TPSS gives Cd2 Cl2 Cu1 O2 (I4/mmm) (remark: doubtful: it includes the strain energy of another functional's geometry) an E$_{form}$ of -0.78 eV atom⁻¹.
EAM (force field) gives Al3 Co6 Ta1 Ti2 (Pmm2) (+1.5% biaxial strain in (001), no Poisson relaxation) an energy difference ΔE with respect to the unstrained lattice of 5.853 meV atom⁻¹ and a ⟨σ$_∥$⟩ (tension positive) of 4.359 GPa.
PW91 gives Mg1 Ni1 O2 (R$\bar{3}$m) (+1.2% equibiaxial strain in (0001)) a net spin moment of 0.00 μB per atom.
HSE06@PBE predicts that O8 Si3 Sn1 (C2/m) has a calculated band gap E$_g$ of 5.02 eV.